Calculated properties

Calculations on tetragonal Bi2SnCd [I-42d, #122] with r2SCAN+rVV10 yield a mean Bader basin volume V_Bader of Cd of 28.9 Å³, a mean Bader basin volume V_Bader of Sn of 34.2 Å³ and a mean Bader basin volume V_Bader of Bi of 43.5 Å³.
Calculations on tetragonal La2CaS2F4 [I4/mmm, #139] with DFT (r2SCAN) yield a mean Bader basin volume V_Bader of Ca of 11.6 Å³, a mean Bader basin volume V_Bader of La of 18.7 Å³, a mean Bader basin volume V_Bader of S of 25.9 Å³ and a mean Bader basin volume V_Bader of F of 13.6 Å³.